Simulation summary

LaY2Au2Zn intermetallic (space group I4mm, no. 107) / MACE-MPA-0 (machine-learned potential) / compression modulus 66 GPa
CdZnSn2As4 (space group I-4) / MACE-MPA-0 (machine-learned potential) / compression modulus 54 GPa
LaCo2Ga intermetallic (space group R-3m, no. 166) / HSE06 / compression modulus 71 GPa
LiYTe2 (lithium yttrium telluride) (space group R-3m, no. 166) / PBEsol / compression modulus 37 GPa
MgZn3O2S2 (space group C2) / PBEsol / compression modulus 99 GPa
Mg3SnSe4 (magnesium tin selenide) (space group Cmmm, no. 65) / PET-OMAD-S (machine-learned potential) / compression modulus 60 GPa
Sc2MgZn (space group P4/mmm) / PBEsol / compression modulus 61 GPa
LaPtIn3 intermetallic (space group I4mm, no. 107) / HSE06 / compression modulus 76 GPa
YGaAl2N4 (yttrium gallium aluminum nitride) (space group Cm, no. 8) / r2SCAN / compression modulus 166 GPa
Mg6Rh2Pd intermetallic (space group P-3m1, no. 164) / MACE-MPA-0 (machine-learned potential) / compression modulus 73 GPa
Sr2N2F (space group C2/c, no. 15) / PET-MAD-S 1.6 (machine-learned potential) / compression modulus 52 GPa
TiRuAl4 intermetallic (space group Amm2, no. 38) / PBEsol / compression modulus 133 GPa
PtIrCu2 intermetallic (space group Fm-3m, no. 225) / MACE-MPA-0 (machine-learned potential) / compression modulus 209 GPa
Ta2NbVN4 (tantalum niobium vanadium nitride) (space group P4mm, no. 99) / PBEsol (remark: not the ground state; doubtful) / compression modulus 337 GPa
Zn4MgSe4Te (space group Imm2, no. 44) / PET-MAD-S 1.6 (machine-learned potential) / compression modulus 54 GPa
LaPt2CuSi2 (lanthanum platinum copper silicide) (space group P-3m1, no. 164) / PBEsol / compression modulus 140 GPa